Simulation summary

GGA-PBEsol gives the neutral point defect Vac_Sn in SnZnSiO5 in Amm2 (relative to the pure elements, supercell of 48 atoms) a defect formation energy of 8.65 eV.

HSE06 gives the (100) facet of Ti-Fe-Al compound TiFe2Al5 in I4/mmm (film 3.9 angstroms in thickness) (remark: doubtful) a density of electronic states g(E) within roughly 0.2 eV on either side of the Fermi level of 0.307 states/eV per atom.

GGA-PBEsol gives the (001) surface of Ti6Co5Cu in Immm (18.8 Å film) an E_vac − E_F of 4.11 eV.

HSE06 gives I substituting for Te (site 2 of 2) in Pb4SnSe2Te3 in C2/m (1 in 9) (remark: doubtful: it includes the strain energy of another functional's geometry) an energy of substitution of 0.23 eV.

PBEsol+SOC predicts that the Ta-Mn-Ru compound Ta2MnRu3 in P4/mmm has a magnetic moment per atom of 0.73 μ_B/atom.

AM05 predicts that mercury zinc sulfide (Hg3Zn5S8) in Pm has a calculated largest E_g near the Fermi energy of 0.958 eV and a calculated energy gap between occupied and unoccupied states of 0.958 eV.

HSE03 gives the (100) facet of Pd-Au compound Pd4Au5 in I4/mmm (film 17.0 angstroms in thickness) an E_vac − E_F of 4.90 eV.

MACE-MPA-0 (machine-learned potential) gives Cu3AuIn5Sn3 in Cm a bulk modulus K of 59 GPa.

MACE-MPA-0 (machine-learned potential) predicts that the (100) facet of indium gallium antimonide (InGa4Sb5) in I-4 (film 4.9 angstroms in thickness) has a specific surface energy of 0.57 J/m2.

GW (G₀W₀@PBE) gives Al3InAs2P2 in Pmm2 a calculated band-gap energy of 1.79 eV.

GGA-PBEsol predicts that the point defect Mn_Fe in Fe-Co-Pt-Ni compound FeCo2PtNi4 in Pmmm (site fraction 1/4) has a density of electronic states g(E) within roughly 0.4 eV on either side of the Fermi level of 1.171 states/eV per atom, an electron spin polarization in an energy window around E_F of -48.14 %, a total magnetization of the cell of 36.81 μB and a largest local spin magnetic moment μ_spin of 2.995 μB.

HSE06 predicts that potassium gold chloride (KAuCl2) in C2/m has a formation energy of -1.22 eV/atom.